DFT results

RPBE run on Ti at the Σ9 symmetric tilt boundary with GB plane (114) and tilt axis [1-10] in bcc W, 1 solute atom per 0.85 nm² (remark: the same calculation in r2SCAN missed its lab check) finished: segregation energy from a substitutional site in bulk W (negative if bound) (most stable site) = -0.44 eV